1. α-Al2O3 in R-3c, interstitial Rh, charge +2, spin 1/2, about Ci symmetry, nucleus: Al with 6 O at 1.82 to 1.99 Å, 3.73 Å from the atom with the most spin, mean of 2 alike: DD-PBE0 on HSE06 geometries quadrupole coupling eQVzz/h of ²⁷Al -3.97 MHz, net spin on the atom (in its Voronoi cell) 0.003 electrons
2. wurtzite aluminum nitride in P6_3mc, (Ga_{Al}–Ti_{Al}) defect complex, charge 0, spin 1/2, about C1 symmetry, nucleus: Al with 4 N at 1.88 to 1.90 Å, 3.0 Å from the atom with the most spin: r²SCAN on HSE06 geometries (remark: the sign means little, as η is near 1) quadrupole coupling eQVzz/h of ²⁷Al -2.03 MHz